Calculated properties

Q: What does DFT (r2SCAN) give for a (100) slab of IrMgP in Pnma, orthorhombic (12.7 Å film)?
A: The surface energy per unit area is 1.34 J m-2.

Q: What does DFT (PBEsol) give for ordered Ta<sub>0.2</sub>Nb<sub>0.8</sub>Mo in P4/mmm, tetragonal?
A: The frequency of the lowest Γ-point optical mode (negative values denote imaginary frequencies) is 49.58 cm-1.

Task: estimate the hybrid DFT (HSE06) result for N<sub>O</sub> (3-fold site) in glaserite-type K<sub>3</sub>Mo<sub>2</sub>NaO<sub>8</sub> in P-3m1, trigonal (1 in 24).
Answer: a 6.091 Å, lattice constant c 7.715 Å, avg. dopant–NN distance 1.843 Å and relative change in mean atomic volume 1.298 %

Task: estimate the DFT (r2SCAN) result for In<sub>2</sub>Pd<sub>3</sub>PtY<sub>2</sub> in P3m1, trigonal.
Answer: a 4.569 Å and lattice constant c 8.960 Å